tetragonal CdCs₃Br₅ (I4/mcm, #140), Zn dopant on a Cd site, sublattice concentration 1/4 by DFT-HSE06 => cell length a 9.796 angstrom, length of lattice vector c 15.92 angstrom, average distance from the impurity site to the 4 nearest atoms 2.424 angstrom, volume change per atom -0.886 %